First-principles data

| Compound | Space group | System | Functional | Remark | Result |
|---|---|---|---|---|---|
| orthorhombic GaTa3O9 | Pmma, orthorhombic | - | a search for surface states (r²SCAN) | the crystal distorts in a learned potential | calculated extent of unoccupied surface states into the band gap 0.00 eV; calculated in-gap extent of occupied surface states above the bulk VBM 0.26 eV; calculated total extent of surface states into the band gap 0.26 eV |
| rhombohedral Ba2LaSbO6 | R-3, rhombohedral | - | HSE06, of the electrons alone, at long wavelengths | - | double refraction 0.019; n 1.958 |
| trigonal MgGeTeO6 | P-31c, trigonal | - | r²SCAN+rVV10 | - | bulk modulus 144 GPa |
| fluorite-type UN2 | - | - | r²SCAN+rVV10 | - | total magnetic moment per atom 0.00 μB/atom |
| cubic Cs4SiTe4 | P-43n, cubic | - | r²SCAN+rVV10 | - | bulk modulus 15 GPa |
| hexagonal ZnZr4N3 | P63/mmc, hexagonal | - | r²SCAN, harmonic | - | r2SCAN frequency of the lowest optical mode at Γ (negative values denote imaginary frequencies) 40 cm⁻¹; maximum Γ-point phonon frequency ω_max (r²SCAN, no non-analytic term correction) 526 cm⁻¹; ω_min at cell-doubling q-points (r2SCAN, negative if imaginary) 25 cm⁻¹; largest-magnitude imaginary frequency in the r2SCAN phonon spectrum (shown as negative, 0 if none) 0 cm⁻¹; phonon cutoff frequency from r2SCAN 526 cm⁻¹; r²SCAN mean phonon frequency 288 cm⁻¹ |
| Li2PdSb | F-43m | - | r²SCAN+rVV10 | - | rigidity modulus 33 GPa; Young's modulus E 87 GPa |
| rhombohedral Hf2C | R-3m, rhombohedral | - | r²SCAN | - | crystal density 12.50 g/cm3; crystal binding energy relative to isolated atoms 7.52 eV per atom; density of states at the Fermi level 0.651 per eV per atom |
| Ni5O8 | R-3m | (10-17) surface | r²SCAN+U+rVV10 | may be polar | specific surface energy 1.53 J m⁻² |
| Cu2InSe2S | P-3m1 | (01-11) surface | r²SCAN | - | specific surface energy 0.21 J m⁻² |
| orthorhombic BiBr2F | Immm, orthorhombic | H in an interstitial position | the study of a defect in DD-RSH-CAM (with r²SCAN+rVV10's lattice and size correction) | - | defect acceptor level above the VBM (DD-RSH-CAM) 3.08 eV; DD-RSH-CAM depth of the defect's deepest level from the nearer band edge 1.21 eV; interstitial H donor level below the CBM (DD-RSH-CAM) 1.21 eV; ΔE_form(H_i, q = +1, EF = E_VBM) from DD-RSH-CAM with a H2(g) reservoir -1.57 eV |
| triclinic Ca8Cr7SbF40 | P-1, triclinic | - | r²SCAN+U | - | crystal density 3.21 g/cm3; energy relative to the most stable decomposition products 33 meV/atom |